Computed values

Within r²SCAN, NaNbO2 [P63/mmc] is found to have a formation enthalpy of -2.49 eV atom⁻¹.
Ti5NbC3 [#12] was studied in r²SCAN, where its formation enthalpy equals -0.69 eV atom⁻¹.
Cu2ZnGeTe2S2 [#31] was studied in r²SCAN, where its formation enthalpy equals -0.37 eV atom⁻¹.
La23FeAl72 [#187] was studied in r²SCAN, where its formation enthalpy equals -0.43 eV atom⁻¹.